We ran LAK on r2SCAN geometries on the 7 In atoms in amorphous indium gallium zinc oxide with an atomic ratio of In:Ga:Zn = 1:3:6 (defect-free, quenched sample 7) (remark: such values missed their lab check, which had only other elements; a learned potential made the glass) and found that its mean size of the quadrupole coupling C_Q of ¹¹⁵In (over all) is 179 MHz and its mean size of the quadrupole coupling C_Q of ¹¹⁵In (over the 4 bonded to 5 O) is 155 MHz. We ran r2SCAN with semicore states on amorphous InZnO_x (In/Zn = 1/3) (defect-free) (remark: such values missed their lab check, which had only other elements; a learned potential made the glass) and found that its mean size of the quadrupole coupling C_Q of ¹¹⁵In (mean over 7 quenched samples) is 206 MHz, its mean size of the quadrupole coupling C_Q of ¹¹⁵In (lowest of 7 quenched samples) is 193 MHz, its mean size of the quadrupole coupling C_Q of ¹¹⁵In (highest of 7 quenched samples) is 220 MHz and its scatter (1σ) of the mean size of the quadrupole coupling C_Q of ¹¹⁵In (over 7 quenched samples) is 9 MHz.